Calculated properties

According to PBE+D3(BJ), ordered InSe$_{0.5}$S$_{0.5}$ [No. 164] (remark: without LO-TO splitting) has an ω$_{max}$(Γ) of 274 1/cm.
At the LDA level, C$_2$NbSi [No. 186] (remark: without LO-TO splitting) shows an ω$_{max}$(Γ) of 723 1/cm.
According to PBEsol, Ni2GeSi [P21/m] (remark: without LO-TO splitting) has an ω$_{max}$(Γ) of 389 1/cm.
At the PET-OMat-S+D3(BJ) (machine-learned potential) level, ordered Cd$_{0.5}$Zn$_{0.5}$Cl$_2$ [No. 12] (remark: without LO-TO splitting) shows an ω$_{max}$(Γ) of 240 1/cm.